Simulation summary

[transition-state theory on optB88-vdW//r2SCAN+rVV10 (no better than guessing on published processes)] bare Ru(0001) versus hydroxylated monoclinic ZrO2(-111), with 4.5 bridging OH per nm², initial uptake of (ethylcyclopentadienyl)(pyrrolyl)ruthenium with no inhibitor, precursor at 10 Pa (remark: r2SCAN+rVV10 missed its lab check on sticking probabilities; first steps on ideal surfaces, not a film's selectivity; the limits are for a further step that takes 1 s or no time; this approach missed its lab check on selectivity; uptake on Ru(0001) may be too high; uptake on ZrO2 is rough): lower bound on log10 of the ratio of uptake rates, Ru(0001) to ZrO2, at 250 °C = 0.0, upper limit of log10 of the uptake rate on Ru(0001) over that on ZrO2 at 250 °C = 2.8